r2SCAN gives O3PdV (Cmcm, no. 63) a volume per atom of 15.9 Å^3/atom.

r2SCAN gives CuLi2Sb (F-43m, no. 216) a total magnetic moment per atom of 0.00 μB/atom.

r2SCAN gives As2Co2Sr (I4/mmm, no. 139) a shear modulus G of 40 GPa and a Young's modulus (Y) of 102 GPa.

r2SCAN+rVV10 gives CaRbSb (P6_3/mmc, no. 194) a calculated energy band gap of 0.73 eV.

r2SCAN+U gives K2MnCrO4 (I-4) a max. atomic moment of 3.95 μB, a saturation magnetization of 0.28 T and an energy by which FM order is favored over the best competing order of -31 meV per magnetic atom.

r2SCAN+rVV10 gives Sr2MgO2Br2 (I4/mmm) a volume per atom of 19.5 Å^3/atom.

the RPA on formation and cohesion (on PBEsol's orbitals) gives AgKSe (P4/nmm, no. 129) a RPA cohesive energy of 2.72 eV atom⁻¹ and a formation energy in the random phase approximation of -0.78 eV atom⁻¹.

r2SCAN predicts that CK3O8V (Cm, no. 8) has a total magnetic moment per atom of 0.00 μB/atom.

r2SCAN+U predicts that FeO6Sr2W (P2_1, no. 4) has a crystal density of 6.53 g/cm^3.

r2SCAN gives Sr4HgCdPb2 (R-3m) a calculated energy band gap of 0.00 eV.

r2SCAN gives K2NaSb2Sc (Ibam, no. 72) a crystal density of 3.09 g/cm^3, an energy above the convex hull of competing phases of -53 meV/atom and a cohesion energy of 2.82 eV atom⁻¹.

vdW-DF3-opt2 predicts that ClHSc (R-3m, no. 166) has a total magnetic moment per atom of 0.00 μB/atom.

r2SCAN predicts that FeSbSc (Pnma, no. 62) has a crystal density of 6.44 g/cm^3, a cohesion energy of 4.24 eV atom⁻¹ and a D(E_F) of 0.34 per eV per atom.

r2SCAN gives AsLiO2 (Pca2_1, no. 29) a volume per atom of 13.7 Å^3/atom.

r2SCAN gives CoSiU (Pnma, no. 62) a total magnetic moment per atom of 0.47 μB/atom.

r2SCAN+rVV10 predicts that B7Se3 (C2/m, no. 12) has a total magnetic moment per atom of 0.00 μB/atom.

r2SCAN+rVV10 predicts that Hg2Ni3PdS6 (P-3m1, no. 164) has a total magnetic moment per atom of 0.00 μB/atom.

PBE0 predicts that chalcopyrite AgSe2Tl has a calculated E_g^dir of 0.63 eV and a crystal density of 6.67 g/cm^3.

r2SCAN predicts that C4HfTa2U (R-3m, no. 166) (no spin) has a formation enthalpy of -0.76 eV atom⁻¹.

r2SCAN predicts that Be5Co4V (P4/mmm, no. 123) has a max. atomic moment of 0.76 μB, a saturation magnetization of 0.19 T, a magnitude of the spin polarisation P at the Fermi energy of 47 % and an energy by which FM order is favored over the best competing order of 0.0 meV per magnetic atom.

r2SCAN gives Pt5Sn5Th3Zr2 (R3m, no. 160) a crystal density of 11.13 g/cm^3, an energy above the convex hull of competing phases of 27 meV/atom and a cohesion energy of 6.07 eV atom⁻¹.

r2SCAN+D4 predicts that ClH4I3O2 (Pm, no. 6) has a formation enthalpy of -0.61 eV atom⁻¹.

r2SCAN+rVV10 gives CuFrNpTe3 (Cmcm, no. 63) a formation enthalpy of -1.00 eV atom⁻¹.

r2SCAN+U predicts that Cr2F7Sc (C2/m, no. 12) has a total magnetic moment per atom of 0.00 μB/atom.

PBE gives F12Li2Mn3 (C2, no. 5) a crystal density of 3.49 g/cm^3, an energy above the convex hull of competing phases of 31 meV/atom and a cohesion energy of 4.22 eV atom⁻¹.

r2SCAN+U gives Li2AlCrO4 (Pc) a crystal density of 3.83 g/cm^3 and an energy above the convex hull of competing phases of 42 meV/atom.

PBEsol, harmonic gives N4P2Sr (Ama2, no. 40) a minimum PBEsol ω_opt at Γ (< 0 if imaginary) of 57 cm⁻¹, a highest zone-centre vibrational frequency in PBEsol neglecting LO–TO splitting of 1177 cm⁻¹, a min ω_ph(q) over cell-doubling q (PBEsol, < 0 if imaginary) of 45 cm⁻¹, a highest phonon frequency calculated with PBEsol of 1200 cm⁻¹, a PBEsol mean phonon frequency ⟨ω⟩ of 531 cm⁻¹ and a ratio of upper to lower edge frequency of the lowest phonon band gap (PBEsol, 1 if no gap) of 1.16.

PBE predicts that As2Mo (C2/m, no. 12) has a formation enthalpy of -0.25 eV atom⁻¹.

r2SCAN predicts that Rb2VO2(AsO4) (P21) has a crystal density of 3.30 g/cm^3, an energy above the convex hull of competing phases of 8 meV/atom and a cohesion energy of 4.70 eV atom⁻¹.

PBE predicts that AlH4I2Na3 (Cmc2_1, no. 36) has a calculated energy band gap of 4.22 eV.

r2SCAN gives Co2NiP (I-4, no. 82) a crystal density of 8.00 g/cm^3, an energy above the convex hull of competing phases of 78 meV/atom, a cohesion energy of 4.68 eV atom⁻¹ and a D(E_F) of 0.43 per eV per atom.

r2SCAN+rVV10 gives Tl5Te2Cl (I4/mcm) a total magnetic moment per atom of 0.00 μB/atom.